Formula	Symmetry	System	Method	Remark	Result	measured
Y4CSn2	I4/mmm	substitutional Sb impurity at the Sn site (SbSn), sublattice concentration 1/10	DFT-LDA	doubtful: it includes the strain energy of another functional's geometry	substitution energy E_sub -0.55 eV	-
Ti2Sn2SSe7	P3m1	neutral antisite S on the Se sublattice (SSe) (site 7 of 7), supercell size: 36 atoms	r2SCAN+D3(BJ)	-	mean outward relaxation of the nearest neighbours around the defect -0.059 Å; maximum atomic displacement in the host lattice 0.059 Å	-
intermetallic SrCa2Al(110)	P4mm	10.9 Å thin film	AM05	-	electronic DOS in a window of about ±0.2 eV centered on the Fermi energy 0.894 states/eV per atom	-
intermetallic PtAgCu5Al	R3m	-	HSE06 hybrid DFT	doubtful: it includes the strain energy of another functional's geometry	E_form -0.10 eV atom⁻¹	-
magnesium indium aluminum oxide Mg3InAlO6	R3m	neutral Mg self-interstitial (Mg_{i}), 33-atom cell, μ_i = μ_i(pure element)	TPSS	doubtful: it includes the strain energy of another functional's geometry	energy of formation 2.13 eV	-
AuCoO2	R-3m	(11-20) surface, 10.0 Å film	HISS	-	electron affinity χ 3.89 eV	-
In2S3	I41/amd	Hg substituting for In (site 2 of 3), 1 in 16	GGA-PBEsol	-	substitution energy E_sub 1.87 eV	-
intermetallic YTiCu6	Pmm2	-	HSE06 hybrid DFT	-	calculated bandgap energy 0.00 eV	-
CuAu-ordered copper indium sulfide	P-4m2	substitutional Nb impurity at the In site (NbIn), sublattice concentration 1/8	HISS	-	calculated widest gap in the density of states around E_F 1.154 eV; calculated HOMO-LUMO energy gap ΔE_HL 0.858 eV	undoped CuInS2 (chalcopyrite, I-42d): band gap = 1.55 eV (direct)
intermetallic ZrNbAl4	F-43m	-	optB88-vdW	-	electronic DOS in a window of about ±0.4 eV centered on the Fermi energy 0.424 states/eV per atom	-
R-niobium pentoxide	-	-	BLYP	-	calculated bandgap energy 2.30 eV	Nb2O5 (phase not stated): band gap = 3.4 eV (approximate)
barium strontium tin antimonide Ba2SrSn2Sb4	C2/m	-	r2SCAN meta-GGA	-	mean atomic volume 36.2 Å³/atom	-
intermetallic Zr2MnRh	P4/mmm	-	HSE06 hybrid DFT	doubtful: it includes the strain energy of another functional's geometry	E_form -0.27 eV atom⁻¹	-
monoclinic barium magnesium disilicate	-	substitutional Fe impurity at the Si site (FeSi), sublattice concentration 1/8	GGA-PBEsol	-	net spin magnetization integrated over the cell 4 μB; largest single-site spin moment (m_max) 2.744 μB	-
hexagonal gadolinium trihydride	P-3c1	neutral Li in an interstitial position (Li_{i}), 24-site supercell, μ_Gd at the Gd-rich limit	HSE06 hybrid DFT	doubtful: it includes the strain energy of another functional's geometry	energy of formation 0.78 eV	-
nickel diselenide (NiSe2)	P-3m1	2D form, number of layers: 3	DFT-LDA	-	cleavage energy 0.67 J m-2	-